Simulation summary

MgO (Fm-3m), Ga on Mg's site next to N on O's site, charge -1, spin 1/2, about C4v symmetry, nucleus: Mg with 1 N at 2.08 Å and 5 O at 2.12 to 2.13 Å, 3.98 Å from the atom with the most spin by hybrid DFT (HSE06) (remark: this charge is never the stable one) => ²⁵Mg nuclear quadrupole coupling constant -5.69 MHz, ηQ 0.00, Voronoi spin population of the atom 0.011 electrons, Ns↑ − Ns↓ in the atom's PAW sphere 0.003 electrons, integrated p spin density inside the atomic PAW sphere 0.002 electrons, integrated d spin density inside the atomic PAW sphere 0.001 electrons